compound, symmetry, theory, result
chalcopyrite magnesium silicon arsenide, -, "the study of doping limits (r²SCAN, against HSE06's band edges)", n-type doping limit below the CBM 0.08 eV; p-type doping limit relative to the valence band maximum 0.04 eV; minimum of the electron and hole doping limits 0.04 eV
BaCuScTe₃, Cmcm, "the study of doping limits (r²SCAN, against HSE06's band edges)", n-type doping limit below the CBM 0.34 eV; p-type doping limit relative to the valence band maximum -0.48 eV
ZnIn₂SnP₄, I-42m, "the study of doping limits (r²SCAN+rVV10, against HSE06's band edges)", n-type doping limit below the CBM 0.28 eV; p-type doping limit relative to the valence band maximum 0.35 eV
ScInS₃, Cmc2₁, "the study of doping limits (r²SCAN+rVV10, against HSE06's band edges)", n-type doping limit below the CBM 0.17 eV
Y2(CN2)3, C2/m, "the study of doping limits (r²SCAN, against HSE06's band edges)", "n-type doping limit below the CBM -0.23 eV; p-type doping limit relative to the valence band maximum 1.18 eV; max(n-type doping limit below CBM, p-type doping limit above VBM) 1.18 eV"
In2AlN3, Cmc21, "the study of doping limits (r²SCAN, against HSE06's band edges)", n-type doping limit below the CBM -1.79 eV; p-type doping limit relative to the valence band maximum 0.31 eV; minimum of the electron and hole doping limits -1.79 eV
Sr₂Ga₂O₅, Pbca, "the study of doping limits (r²SCAN, against HSE06's band edges)", n-type doping limit below the CBM 0.01 eV
CdAl₂SnAs₄, I-42m, "the study of doping limits (r²SCAN, against HSE06's band edges)", n-type doping limit below the CBM 0.27 eV; p-type doping limit relative to the valence band maximum 0.32 eV
ErAgTe₂, P3m1, "the study of doping limits (r²SCAN, against HSE06's band edges)", n-type doping limit below the CBM 1.22 eV; p-type doping limit relative to the valence band maximum 0.15 eV; minimum of the electron and hole doping limits 0.15 eV
ZrGe2O6, Pbcn, "the study of doping limits (r²SCAN, against HSE06's band edges)", n-type doping limit below the CBM 0.14 eV
potassium nitrite (KNO₂), P2₁/c, "the study of doping limits (r²SCAN, against HSE06's band edges)", n-type doping limit below the CBM 0.03 eV
Y₂Se₂S, Immm, "the study of doping limits (r²SCAN+rVV10, against HSE06's band edges)", n-type doping limit below the CBM -0.99 eV; p-type doping limit relative to the valence band maximum 0.72 eV
In₆Se₇, P2₁/m, "the study of doping limits (r²SCAN+rVV10, against HSE06's band edges)", n-type doping limit below the CBM 0.28 eV; p-type doping limit relative to the valence band maximum -0.15 eV
Cd4TeSe3, Pmm2, "the study of doping limits (r²SCAN+rVV10, against HSE06's band edges)", n-type doping limit below the CBM -0.737 eV; p-type doping limit relative to the valence band maximum -0.19 eV
ferroelectric orthorhombic hafnia, -, "the study of doping limits (r²SCAN, against HSE06's band edges)", n-type doping limit below the CBM 0.37 eV; p-type doping limit relative to the valence band maximum 0.96 eV
Ba₂AuScO₄, P4/mmm, "the study of doping limits (r²SCAN, against HSE06's band edges)", n-type doping limit below the CBM 0.171 eV; p-type doping limit relative to the valence band maximum 0.55 eV
Y₂CI₂, R-3m, "the study of doping limits (r²SCAN+rVV10, against HSE06's band edges)", n-type doping limit below the CBM -0.46 eV; p-type doping limit relative to the valence band maximum 0.84 eV
sodium indate (NaInO₂), R-3m, "the study of doping limits (r²SCAN, against HSE06's band edges)", n-type doping limit below the CBM -0.71 eV; p-type doping limit relative to the valence band maximum 0.80 eV; minimum of the electron and hole doping limits -0.71 eV
Na₂Zn₂Si₂O₇, Ama2, "the study of doping limits (r²SCAN, against HSE06's band edges)", n-type doping limit below the CBM 0.58 eV; p-type doping limit relative to the valence band maximum 1.71 eV
Cu4TiS4, I-42m, "the study of doping limits (r²SCAN+rVV10, against HSE06's band edges)", n-type doping limit below the CBM 0.82 eV; p-type doping limit relative to the valence band maximum -0.07 eV
magnesium orthovanadate (Mg₃V₂O₈), Cmce, "the study of doping limits (r²SCAN, against HSE06's band edges)", n-type doping limit below the CBM 0.411 eV; p-type doping limit relative to the valence band maximum 1.48 eV
NaMgAs, P4/nmm, "the study of doping limits (r²SCAN, against HSE06's band edges)", n-type doping limit below the CBM -0.408 eV; p-type doping limit relative to the valence band maximum -0.06 eV
zinc cyanamide (ZnCN₂), I-42d, "the study of doping limits (r²SCAN+rVV10, against HSE06's band edges)", n-type doping limit below the CBM 0.87 eV; p-type doping limit relative to the valence band maximum 1.31 eV
Hg₃ZnSe₄, I-42m, "the study of doping limits (r²SCAN+rVV10, against HSE06's band edges)", n-type doping limit below the CBM -0.74 eV; p-type doping limit relative to the valence band maximum -0.13 eV
Ga₂Al₂C₃, R-3m, "the study of doping limits (r²SCAN, against HSE06's band edges)", n-type doping limit below the CBM 0.06 eV; p-type doping limit relative to the valence band maximum -0.09 eV
Ba6PtTi5O18, P3m1, "the study of doping limits (r²SCAN, against HSE06's band edges)", n-type doping limit below the CBM 1.46 eV
Pr₃GaO₆, Cmc2₁, "the study of doping limits (r²SCAN, against HSE06's band edges)", n-type doping limit below the CBM 0.69 eV; p-type doping limit relative to the valence band maximum 0.93 eV
Ba3Si2As4, C2/c, "the study of doping limits (r²SCAN+rVV10, against HSE06's band edges)", n-type doping limit below the CBM -0.54 eV
Mg2ZnTe3, Cc, "the study of doping limits (r²SCAN+rVV10, against HSE06's band edges)", n-type doping limit below the CBM 0.46 eV; p-type doping limit relative to the valence band maximum 0.06 eV
Ag2GaAlTe4, I-4, "the study of doping limits (r²SCAN+rVV10, against HSE06's band edges)", n-type doping limit below the CBM 0.78 eV; p-type doping limit relative to the valence band maximum -0.23 eV
Ag2CdSnTeSe3, Cm, "the study of doping limits (r²SCAN+rVV10, against HSE06's band edges)", n-type doping limit below the CBM -0.05 eV; p-type doping limit relative to the valence band maximum 0.03 eV; minimum of the electron and hole doping limits -0.05 eV
tristrontium aluminate (Sr₃Al₂O₆), I4/mmm, "the study of doping limits (r²SCAN, against HSE06's band edges)", n-type doping limit below the CBM 0.61 eV; p-type doping limit relative to the valence band maximum 0.41 eV